According to r²SCAN, the (0001) hexagonal HfZr₃ surface (P6₃/mmc) has a work function of 4.29 eV.
At the r²SCAN level, the (211) surface of ScNi (Pm-3m) (no spin) shows a work function of 3.30 eV.
At the r²SCAN level, the (001) tetragonal tungsten digermanide surface (I4/mmm) shows a work function of 4.58 eV.
At the DFT-LDA level, the (310) surface of La2Rh2Cd (P4/mbm) shows a work function of 3.43 eV.
According to r²SCAN, the (0001) D019 ZrNi₃ surface (non-spin-polarized) has a work function of 4.60 eV.
According to r²SCAN, the (311) cubic Laves phase PrPt₂ surface has a work function of 3.14 eV.
According to r²SCAN, the (100) surface of ThNi2Sn2 (P4/nmm) (no spin) has a work function of 4.16 eV.
At the r²SCAN level, the (212) orthorhombic SrPdCd₄ surface (Pmma) shows a work function of 3.51 eV.
At the r²SCAN level, the (101̄2) hexagonal ZrBe₂ surface (P6/mmm) shows a work function of 3.72 eV.
According to r²SCAN, the (112̄3) rhombohedral La₂Rh₃Cu surface (R3̄m) has a work function of 3.07 eV.
According to r²SCAN, the (11-20) surface of Pt9Ag17Sb (R3m) has a work function of 4.49 eV.
According to r²SCAN, the (112̄8) hexagonal MoCoP₂ surface (P6₃/mmc) (non-spin-polarized) has a work function of 4.91 eV.